First-principles data

We ran r²SCAN + a Boltzmann size-effect model on delafossite platinum cobaltate ((112̄0) single crystal, transport along [11̄00], fully diffuse surface scattering (p = 0)) (remark: not checked against measurements; its bulk resistivity comes from a calculation that missed its lab check) and found that its line resistivity at 295 K (5 nm CD, aspect ratio 1) is 28.1 μΩ-cm, its line resistivity at 295 K (10 nm CD, aspect ratio 1) is 15.1 μΩ-cm and its line resistivity at 295 K (20 nm CD, aspect ratio 1) is 8.54 μΩ-cm.

When the Li-Ir compound LiIr₃ in #44 ((001) single crystal, transport along [100], fully diffuse surface scattering (p = 0)) is calculated with r²SCAN + a Boltzmann size-effect model (remark: not checked against measurements; its bulk resistivity comes from a calculation that missed its lab check), the line resistivity at 295 K (5 nm CD, aspect ratio 1) is 13.6 μΩ-cm, the line resistivity at 295 K (10 nm CD, aspect ratio 1) is 11.4 μΩ-cm and the line resistivity at 295 K (20 nm CD, aspect ratio 1) is 10.2 μΩ-cm.

When MoB (molybdenum monoboride) in #141 (single-crystalline, specularity parameter p = 0, average over crystal orientations) is calculated with r²SCAN + a Boltzmann size-effect model (remark: not checked against measurements; its bulk resistivity comes from a calculation that missed its lab check), the line resistivity at 295 K (5 nm CD, aspect ratio 1) is 34.6 μΩ-cm, the line resistivity at 295 K (10 nm CD, aspect ratio 1) is 23.8 μΩ-cm, the line resistivity at 295 K (20 nm CD, aspect ratio 1) is 18.4 μΩ-cm and the line resistivity at 295 K (50 nm CD, aspect ratio 1) is 15.3 μΩ-cm.

When alpha-tungsten monoboride ((001) single crystal, transport along [100], fully diffuse surface scattering (p = 0)) is calculated with r²SCAN + a Boltzmann size-effect model (remark: not checked against measurements; its bulk resistivity comes from a calculation that missed its lab check), the line resistivity at 295 K (5 nm CD, aspect ratio 1) is 31.5 μΩ-cm, the line resistivity at 295 K (10 nm CD, aspect ratio 1) is 22.3 μΩ-cm and the line resistivity at 295 K (20 nm CD, aspect ratio 1) is 17.5 μΩ-cm.

We ran r²SCAN + a Boltzmann size-effect model on Ni2AuSn4 in R-3m ((10-10) top surface, current along [-12-10], single crystal with fully diffuse surfaces) (remark: not checked against measurements; its bulk resistivity comes from a calculation that missed its lab check) and found that its line resistivity at 295 K (5 nm CD, aspect ratio 1) is 29.6 μΩ-cm, its line resistivity at 295 K (10 nm CD, aspect ratio 1) is 18.6 μΩ-cm and its line resistivity at 295 K (20 nm CD, aspect ratio 1) is 13.1 μΩ-cm.

When Nb3B4 in Immm (averaged over orientations, single crystal with fully diffuse surfaces) is calculated with RPBE + a Boltzmann size-effect model (remark: not checked against measurements; its bulk resistivity comes from a calculation that missed its lab check), the line resistivity at 295 K (5 nm CD, aspect ratio 1) is 31.2 μΩ-cm, the line resistivity at 295 K (10 nm CD, aspect ratio 1) is 20.6 μΩ-cm, the line resistivity at 295 K (20 nm CD, aspect ratio 1) is 15.3 μΩ-cm and the line resistivity at 295 K (50 nm CD, aspect ratio 1) is 12.2 μΩ-cm.

We ran r²SCAN + a Boltzmann size-effect model on Nb₅B₆ (niobium boride) in #65 ((111) surface on top, [101̄] current flow, single-crystal, purely diffuse surfaces, a the shorter of the a and b axes) (remark: not checked against measurements; its bulk resistivity comes from a calculation that missed its lab check) and found that its line resistivity at 295 K (5 nm CD, aspect ratio 1) is 33.9 μΩ-cm, its line resistivity at 295 K (10 nm CD, aspect ratio 1) is 23.1 μΩ-cm and its line resistivity at 295 K (20 nm CD, aspect ratio 1) is 17.5 μΩ-cm.